Formula, Case, Functional, Remark, Areal density of contacts from the film's O to the electrode's Ti [per nm²], Shortest length of contacts from the film's O to the electrode's Ti [Å], Mean length of contacts from the film's O to the electrode's Ti [Å], Areal density of contacts from the film's Hf to the electrode's Ti [per nm²], Shortest length of contacts from the film's Hf to the electrode's Ti [Å], Mean length of contacts from the film's Hf to the electrode's Ti [Å]
a shorted capacitor of polar (Pca21) Hf0.5Zr0.5O2 (001) between Ti-ended TiN(111) electrodes, "8 cation planes thick, ordered alloy, rock-salt TiN strained to fit the film, abrupt single-domain model, polarization counted from cubic fluorite, with 1/2 F added for each outermost cation at its top interface, polarized away from the top interface, at the interface that the polarization points toward", r2SCAN+rVV10, not checked against measurements; the film reconstructed here, 22.7, 2.09, 2.19, 12.6, 2.86, 3.26